Calculated properties

With GGA-PBEsol, we obtain for vacancy-mediated Zn diffusion on the Be sublattice in bromellite (BeO) (path: the lowest for long-range travel within one plane, charge -2) (remark: a rival form or path lies close; not checked against measurements) an activation volume for migration (positive when the barrier increases with pressure) of -0.4 Å³, a dE_m/dε for in-plane biaxial strain, (001) plane (ε > 0 in tension) of 5 meV/%, a min. dE_m/dε over orientations (uniaxial stress ∥ [100], tensile ε > 0) of -38 meV/% and a max. dE_m/dε over orientations (uniaxial stress ∥ [100], tensile ε > 0) of 66 meV/%. Calculations on He diffusing interstitially in Ta in Im-3m, cubic (path: the lowest for long-range travel) with r²SCAN (remark: the same calculation in PBEsol missed its lab check) yield an activation volume for migration (positive when the barrier increases with pressure) of 0.4 Å³, a minimum ∂E_m/∂ε_biax over orientations, (110) plane, tensile strain positive of -13 meV/%, a highest slope of migration energy vs. tensile biaxial strain in the (110) plane among hop orientations of 10 meV/% and a slope of the hopping barrier versus tensile strain for uniaxial loading along [100] of -1 meV/%.